Computed values

Compound & Space group & Case & Functional & Remark & Result \\
\hline
cubic PtAg$_3$ & Pm$\bar{3}$m & - & TASK & not checked against measurements & ρλ at constant λ 10.7 ×10⁻¹⁶ Ω m² \\
orthorhombic Lu$_2$ReC$_2$ & Pnma & r²SCAN geometry, b < a < c setting & r²SCAN & - & (ρ₀λ)_a, constant mean free path 23.2 ×10⁻¹⁶ Ω m²; b-axis ρ₀λ figure of merit in the constant-mean-free-path approximation 21.0 ×10⁻¹⁶ Ω m²; product of bulk resistivity and electron mean free path for current along c, with constant mean free path 33.0 ×10⁻¹⁶ Ω m²; ρλ (constant λ, from direction-averaged σ) 24.8 ×10⁻¹⁶ Ω m² \\
rock-salt HgTe & Fm-3m & r2SCAN structure & LAK & without dispersion, so weakly bound layers or chains may lie too far apart; the lattice has imaginary phonons at 295 K in one or more functionals & ρλ at constant λ 11.8 ×10⁻¹⁶ Ω m² \\
tetragonal TlSr$_2$CaCu$_2$O$_7$ & P4/mmm & r²SCAN geometry & GGA-PBEsol & - & (ρ₀λ)_a, constant mean free path 26.2 ×10⁻¹⁶ Ω m²; product of bulk resistivity and electron mean free path for current along c, with constant mean free path 217 ×10⁻¹⁶ Ω m²; ρλ (constant λ, from direction-averaged σ) 37.1 ×10⁻¹⁶ Ω m² \\
LaCu2 & P6/mmm & - & r²SCAN & not checked against measurements & (ρ₀λ)_a, constant mean free path 9.96 ×10⁻¹⁶ Ω m²; product of bulk resistivity and electron mean free path for current along c, with constant mean free path 15.7 ×10⁻¹⁶ Ω m²; directionally averaged resistivity–mean free path product, constant-λ approximation 11.3 ×10⁻¹⁶ Ω m² \\
face-centered cubic Li & - & - & TASK & not checked against measurements & ρλ at constant λ 9.64 ×10⁻¹⁶ Ω m² \\
hexagonal Zr$_5$CuSb$_3$ & P6$_3$/mcm & r²SCAN geometry & GGA-PBEsol & - & (ρ₀λ)_a, constant mean free path 45.9 ×10⁻¹⁶ Ω m²; product of bulk resistivity and electron mean free path for current along c, with constant mean free path 11.9 ×10⁻¹⁶ Ω m²; ρλ (constant λ, from direction-averaged σ) 23.6 ×10⁻¹⁶ Ω m² \\
monoclinic Bi$_4$I & C2/m & r2SCAN-relaxed structure, b < c < a & HSE & without dispersion, so weakly bound layers or chains may lie too far apart & ρλ (constant λ, from direction-averaged σ) 65.3 ×10⁻¹⁶ Ω m² \\
tetragonal CaBe$_2$Ge$_2$ & P4/nmm & r²SCAN geometry & r2SCAN + SOC & - & (ρ₀λ)_a, constant mean free path 15.1 ×10⁻¹⁶ Ω m²; product of bulk resistivity and electron mean free path for current along c, with constant mean free path 133 ×10⁻¹⁶ Ω m²; ρλ (constant λ, from direction-averaged σ) 21.4 ×10⁻¹⁶ Ω m² \\
epsilon-Ti2N & P42/mnm & - & TASK & not checked against measurements & (ρ₀λ)_a, constant mean free path 20.7 ×10⁻¹⁶ Ω m²; product of bulk resistivity and electron mean free path for current along c, with constant mean free path 7.34 ×10⁻¹⁶ Ω m²; directionally averaged resistivity–mean free path product, constant-λ approximation 12.9 ×10⁻¹⁶ Ω m² \\
tetragonal SrCd$_2$Ge$_2$ & I4/mmm & r²SCAN geometry & HSE & - & (ρ₀λ)_a, constant mean free path 26.4 ×10⁻¹⁶ Ω m²; product of bulk resistivity and electron mean free path for current along c, with constant mean free path 16.2 ×10⁻¹⁶ Ω m²; ρλ (constant λ, from direction-averaged σ) 21.8 ×10⁻¹⁶ Ω m² \\
B19 MoPt & - & r²SCAN geometry, b < a < c setting & LAK & - & (ρ₀λ)_a, constant mean free path 9.37 ×10⁻¹⁶ Ω m²; b-axis ρ₀λ figure of merit in the constant-mean-free-path approximation 7.73 ×10⁻¹⁶ Ω m²; product of bulk resistivity and electron mean free path for current along c, with constant mean free path 22.0 ×10⁻¹⁶ Ω m²; ρλ (constant λ, from direction-averaged σ) 10.7 ×10⁻¹⁶ Ω m² \\
orthorhombic ScRhSi$_2$ & Pnma & r²SCAN geometry, b < a < c setting & LAK & - & (ρ₀λ)_a, constant mean free path 40.5 ×10⁻¹⁶ Ω m²; b-axis ρ₀λ figure of merit in the constant-mean-free-path approximation 22.3 ×10⁻¹⁶ Ω m²; product of bulk resistivity and electron mean free path for current along c, with constant mean free path 125 ×10⁻¹⁶ Ω m²; ρλ (constant λ, from direction-averaged σ) 38.6 ×10⁻¹⁶ Ω m² \\
L12 LaSn$_3$ & Pm$\bar{3}$m & r²SCAN geometry & GGA-PBEsol & - & ρλ at constant λ 9.67 ×10⁻¹⁶ Ω m² \\
orthorhombic Na$_2$In & C222$_1$ & structure optimized with r2SCAN, axes chosen so that b > c > a & r2SCAN + SOC & its Fermi surface is small, so slight doping could change this greatly & (ρ₀λ)_a, constant mean free path 289 ×10⁻¹⁶ Ω m²; b-axis ρ₀λ figure of merit in the constant-mean-free-path approximation 382 ×10⁻¹⁶ Ω m²; product of bulk resistivity and electron mean free path for current along c, with constant mean free path 269 ×10⁻¹⁶ Ω m²; ρλ (constant λ, from direction-averaged σ) 306 ×10⁻¹⁶ Ω m² \\
fcc Rh & - & r²SCAN geometry & GGA-PBEsol & - & ρλ at constant λ 3.25 ×10⁻¹⁶ Ω m² \\
SrHg2 & P6/mmm & r2SCAN structure & r2SCAN + SOC & the lattice has imaginary phonons at 295 K in one or more functionals & (ρ₀λ)_a, constant mean free path 18.3 ×10⁻¹⁶ Ω m²; product of bulk resistivity and electron mean free path for current along c, with constant mean free path 17.7 ×10⁻¹⁶ Ω m²; ρλ (constant λ, from direction-averaged σ) 18.1 ×10⁻¹⁶ Ω m² \\
rocksalt ScSb & Fm$\bar{3}$m & r²SCAN geometry & r2SCAN + SOC & without dispersion, so weakly bound layers or chains may lie too far apart & ρλ at constant λ 49.8 ×10⁻¹⁶ Ω m² \\
orthorhombic YIrSi & Pnma & r²SCAN geometry, b < a < c setting & GGA-PBEsol & - & (ρ₀λ)_a, constant mean free path 33.4 ×10⁻¹⁶ Ω m²; b-axis ρ₀λ figure of merit in the constant-mean-free-path approximation 20.0 ×10⁻¹⁶ Ω m²; product of bulk resistivity and electron mean free path for current along c, with constant mean free path 29.2 ×10⁻¹⁶ Ω m²; ρλ (constant λ, from direction-averaged σ) 26.3 ×10⁻¹⁶ Ω m² \\
trigonal Mg$_3$Au & P$\bar{3}$c1 & r²SCAN geometry & r²SCAN & - & (ρ₀λ)_a, constant mean free path 14.9 ×10⁻¹⁶ Ω m²; product of bulk resistivity and electron mean free path for current along c, with constant mean free path 20.3 ×10⁻¹⁶ Ω m²; ρλ (constant λ, from direction-averaged σ) 16.3 ×10⁻¹⁶ Ω m² \\
orthorhombic LuB$_2$C & Pbam & structure optimized with r2SCAN, axes chosen so that b > a > c & LAK & - & (ρ₀λ)_a, constant mean free path 20.5 ×10⁻¹⁶ Ω m²; b-axis ρ₀λ figure of merit in the constant-mean-free-path approximation 28.2 ×10⁻¹⁶ Ω m²; product of bulk resistivity and electron mean free path for current along c, with constant mean free path 12.9 ×10⁻¹⁶ Ω m²; ρλ (constant λ, from direction-averaged σ) 18.6 ×10⁻¹⁶ Ω m² \\
BaIr2In9 & P6/mmm & r2SCAN structure & GGA-PBEsol & - & (ρ₀λ)_a, constant mean free path 50.7 ×10⁻¹⁶ Ω m²; product of bulk resistivity and electron mean free path for current along c, with constant mean free path 33.5 ×10⁻¹⁶ Ω m²; ρλ (constant λ, from direction-averaged σ) 43.3 ×10⁻¹⁶ Ω m² \\
orthorhombic YNiSn & Pnma & r²SCAN geometry, b < a < c setting & r2SCAN + SOC & - & (ρ₀λ)_a, constant mean free path 22.3 ×10⁻¹⁶ Ω m²; b-axis ρ₀λ figure of merit in the constant-mean-free-path approximation 12.0 ×10⁻¹⁶ Ω m²; product of bulk resistivity and electron mean free path for current along c, with constant mean free path 25.5 ×10⁻¹⁶ Ω m²; ρλ (constant λ, from direction-averaged σ) 17.9 ×10⁻¹⁶ Ω m² \\
orthorhombic Pd$_2$Zn & Pnma & r²SCAN geometry, b < a < c setting & HSE & - & (ρ₀λ)_a, constant mean free path 15.1 ×10⁻¹⁶ Ω m²; b-axis ρ₀λ figure of merit in the constant-mean-free-path approximation 26.2 ×10⁻¹⁶ Ω m²; product of bulk resistivity and electron mean free path for current along c, with constant mean free path 16.3 ×10⁻¹⁶ Ω m²; ρλ (constant λ, from direction-averaged σ) 18.1 ×10⁻¹⁶ Ω m² \\